Computed values

Formula	Space group	Case	Functional	Remark	Average volume per atom [Å³/atom]
C2H12F6N6Ti	#12	at 4 GPa	PET-OMat-S+D3(BJ) (machine-learned potential)	-	8
Ca2LaAg2In7	#166	-	SevenNet-0 (machine-learned potential)	-	26
Ni2CuAl4	I4/mmm	-	hybrid DFT (HSE06)	-	13
Nb3V	Cmcm	-	DFT (r2SCAN)	-	17
PrCoSi	#129	-	DFT (r2SCAN)	doubtful	19
BaCuO2	#129	-	DFT (LDA)	doubtful	14
Pb2Cd2SnSe5	#2	at 4 GPa	PET-MAD-S 1.6 (machine-learned potential)	-	25
Sc2TlInSe4	#10	-	DFT (r2SCAN)	-	26
TaSn3Se8	#156	-	r²SCAN+rVV10	-	25
Nb2MoO6	#163	-	DFT (PBEsol)	-	11
Hf4MgN2S	#187	-	MS0	-	16
Ru3Co3Ni	#107	-4.5% biaxial strain in the (001) plane	DFT (r2SCAN)	doubtful	12